DFT results

DFT-PBEsol run on gallium nitride, In dopant on a Ga site, 1 in 18 (remark: doubtful: it includes the strain energy of another functional's geometry) finished: energy of substitution = 1.5 eV
BLYP run on cesium superoxide [I4/mmm, #139], S dopant on an O site, under -2% of biaxial strain in the (001) plane, 1 in 16 (remark: doubtful: it includes the strain energy of another functional's geometry) finished: energy of substitution = -0.1 eV
PET-OMat-S (machine-learned potential) run on Mo2SeTe3 [P3m1, #156], As dopant on a Te site (site 3 of 3), 1 in 12 (remark: doubtful: it includes the strain energy of another functional's geometry) finished: energy of substitution = 0.5 eV
DFT-PBE run on HfSe6SnZr [P3m1, #156], Bi dopant on a Se site (site 6 of 6), 1 in 24 (remark: doubtful: it includes the strain energy of another functional's geometry) finished: energy of substitution = 2.7 eV
MACE-MPA-0 (machine-learned potential) run on HfMgO7Si2 [C2, #5], Al dopant on a Si site, 1 in 6 finished: energy of substitution = 0.9 eV
DFT-PBE run on AuCu3Sn4 [P2/m, #10], In dopant on a Sn site (next to 2 Au and 4 Cu), 1 in 16 finished: energy of substitution = 0.0 eV
WC run on AsBaCa2P [P4mm, #99], S dopant on a P site, 1 in 6 (remark: doubtful: it includes the strain energy of another functional's geometry) finished: energy of substitution = -1.2 eV
revTPSS run on B3N2P [P3m1, #156], S dopant on a N site (site 2 of 2), 1 in 8 (remark: doubtful: it includes the strain energy of another functional's geometry) finished: energy of substitution = 3.2 eV
DFT-PBE run on CdZn2S3 [P3m1], Al substituting for Zn (site 2 of 4), 1 in 12 finished: energy of substitution = 0.6 eV
PET-OMAD-S (machine-learned potential) run on Ge2Si3 [Cm, #8], Sb dopant on a Si site (site 4 of 6), 1 in 18 finished: energy of substitution = 0.8 eV
DFT-PBEsol run on Ge3N8Si3 [Pm, #6], In dopant on a Si site (site 2 of 3), 1 in 6 finished: energy of substitution = 5.4 eV
MS2 run on fluorite-type CoSi2 [Fm-3m], Ag substituting for Co, 1 in 8 (remark: doubtful: it includes the strain energy of another functional's geometry) finished: energy of substitution = 2.9 eV